- Si-I, Oᵢ–N_Si pair, charge 0, spin 1/2, about C1 symmetry, nucleus: Si with 4 Si at 2.35 to 2.36 Å, 3.72 Å from the atom with the most spin: HSE06 hybrid DFT (remark: the isotropic part lacks core polarization) ²⁹Si a_iso -34.1 MHz, anisotropic ²⁹Si hyperfine constant b (A∥ = a + 2b) -4.05 MHz
- alpha-quartz SiO2 [P3221], interstitial F, charge 0, spin 1/2, about C1 symmetry, nucleus: Si with 4 O at 1.61 to 1.62 Å, 6.52 Å from the atom with the most spin: r2SCAN on HSE06 geometries (remark: the isotropic part lacks core polarization) ²⁹Si a_iso -1.86 MHz, anisotropic ²⁹Si hyperfine constant b (A∥ = a + 2b) -0.26 MHz
- β-Si₃N₄, Fe_Si, charge +1, spin 5/2, about Cs symmetry, nucleus: Si with 4 N at 1.72 to 1.74 Å, 3.03 Å from the atom with the most spin, mean of 4 alike: HSE06 hybrid DFT (remark: a state with opposed spins is lower; not HSE06's ground state; the isotropic part lacks core polarization) ²⁹Si a_iso -3.01 MHz, anisotropic ²⁹Si hyperfine constant b (A∥ = a + 2b) -0.61 MHz
- zinc-blende Si₀.₅Ge₀.₅ [No. 216], V_Si–V_Ge pair, an ordered alloy, charge -1, spin 1/2, about C1 symmetry, nucleus: Si with 3 Ge at 2.41 to 2.50 Å, 4.42 Å from the atom with the most spin: DD-PBE0 on HSE06 geometries (remark: the ground state is unsure; sensitive to the k-mesh; rough, as it's sensitive to the k-mesh; the isotropic part lacks core polarization) ²⁹Si a_iso -87.5 MHz, anisotropic ²⁹Si hyperfine constant b (A∥ = a + 2b) -4.39 MHz